According to DFT (LDA), ZnGa2Te4 (zinc gallium telluride) (P-42m) (on the lattice of ZnAl2Te4) has a calculated bandgap energy of 0.55 eV. Experimentally, unstrained ZnGa2Te4 (defect chalcopyrite, I-4) has a band gap of 1.35 eV (298 K, structure assignment uncertain). At the DFT (r2SCAN) level, PbMoF6 (lead molybdenum fluoride) (R-3m) (on the lattice of BaMoF6) (remark: doubtful: the run may have ended in a false, metastable or unconverged electronic or spin state) shows a softest optical mode frequency at q = 0 (negative if unstable) of -752.2 1/cm. According to HLE17, MgCN2 (magnesium cyanamide) (P6_3/mmc) (at 1.5 GPa) has a calculated Eg^dir of 4.566 eV. At the DD-PBE0 level, Tl2SnPbBr6 (thallium tin lead bromide) (R3) shows a calculated bandgap energy of 3.17 eV. According to rVV10, InGaSSe (C2/m) has a softest optical mode frequency at q = 0 (negative if unstable) of 34.14 1/cm. At the DFT (r2SCAN) level, Be2Zn4S2TeSe3 (C2) shows a static dielectric constant κ of 9.3. According to DFT (r2SCAN), K2S2O5 (P2_1/m) (-0.75% biaxial strain in the (001) plane) has a strain energy per atom of 0.372 meV/atom and a mean in-plane stress σ∥ (positive = tensile) of -0.457 GPa. According to DFT (PBEsol), intermetallic CoMn2Ni (P4/mmm) (on the lattice of CoPt2Ni) has a density of states within about 0.2 eV of the Fermi energy of 1.502 states/eV per atom, a Fermi-surface average of vF of 2.216 10⁵ m/s, a spin polarisation near the Fermi level of 3.82 % and a highest spin moment of any atom of 3.346 μB. At the DFT (LDA) level, Rb5AuI4 (rubidium gold iodide) (I4/mmm) (on the lattice of Cs5AuI4) shows a calculated Eg^dir of 2.940 eV. According to DFT (r2SCAN), Cd4SnSSe4 (R3m) has a density of states within about 0.2 eV of the Fermi energy of 0.086 states/eV per atom. According to hybrid DFT (HSE06), MnSc2S2Se2 (P1) (remark: without LO-TO splitting) has a top zone-centre optical mode of 342 1/cm. According to DFT (r2SCAN), CsCl-type ruthenium monosilicide (Pm-3m) (-3.6% uniaxial strain along [111], other dimensions held) has a softest optical mode frequency at q = 0 (negative if unstable) of 238.5 1/cm. According to DFT (r2SCAN), Hg3NI3 (Pm) has a volume per atom of 31.7 Å3/atom. According to r2SCAN+D4, Ca2N2H (C2/c) has a density of states within about 0.2 eV of the Fermi energy of 0.300 states/eV per atom. According to r2SCAN+SOC, SmYO2Br2 (Imma) (-1% biaxial strain in the (001) plane) has a highest spin moment of any atom of 4.813 μB and a magnitude of the largest atomic orbital magnetic moment of 0.405 μB. According to HISS, NbTa2C2 (R-3m) (on the lattice of NbV2C2) has a calculated bandgap energy of 0.00 eV.